{"compound": "ordered W0.5Mo0.5Ge", "space_group": "P-6m2", "method": "HSE06", "remark": "doubtful: it includes the strain energy of another functional's geometry", "formation energy [eV/atom]": 0.09}
{"compound": "NbMo3S6Se2", "space_group": "Pm", "method": "HSEsol", "density of states within about 0.4 eV of the Fermi level [states/eV per atom]": 0.239}
{"compound": "M'-type gadolinium tantalate", "system": "tungsten substitutional on gadolinium (W_{Gd}), 1 out of 4", "method": "PBEsol", "lattice constant a [Å]": 5.038, "lattice constant b [Å]": 5.682, "lattice constant c [Å]": 5.263, "mean distance from the doped site to its 8 nearest neighbours [Å]": 2.387, "change in volume per atom [%]": 0.765}
{"compound": "Ir3Rh3Al8", "space_group": "Pm", "method": "LDA", "remark": "doubtful: it includes the strain energy of another functional's geometry", "formation energy [eV/atom]": -0.88}